Simulation summary

1. Pt1 Se1 Sn1 (space group Pca2₁, no. 29): PBEsol Debye temperature from elastic wave velocities 288.4 K
2. Nb1 Ni1 Si3 Zr1 (space group Amm2, no. 38): PBEsol Debye temperature from elastic wave velocities 475.3 K
3. Li2CuRh3S6 (space group R-3): PBEsol Debye temperature from elastic wave velocities 340.1 K
4. Ga3BNAs3 (space group Pmm2): PET-OMat-S (machine-learned potential) Debye temperature from elastic wave velocities 401.6 K
5. Mg1 Sn1 Te2 (space group P3m1, no. 156): BEEF-vdW Debye temperature from elastic wave velocities 167.1 K
6. ZrTi3S8 (space group R-3m): WC Debye temperature from elastic wave velocities 375.7 K
7. Ca1 Pd2 Sn1 (space group P4/mmm, no. 123): PBEsol Debye temperature from elastic wave velocities 231.1 K
8. CsBiS2 (space group R-3m): PBEsol Debye temperature from elastic wave velocities 214.2 K
9. Ca2 Rh2 Zn1 (space group Immm, no. 71): PBEsol Debye temperature from elastic wave velocities 283.0 K
10. Sr6Pb2SO (space group Fm-3m): MACE-MPA-0+D3(BJ) (machine-learned potential) Debye temperature from elastic wave velocities 220.1 K
11. Sr2CdO2Br2 (space group C2/m): WC Debye temperature from elastic wave velocities 225.2 K
12. H5 In1 K2 (space group P4/mmm, no. 123): PBEsol+D3(BJ) Debye temperature from elastic wave velocities 294.0 K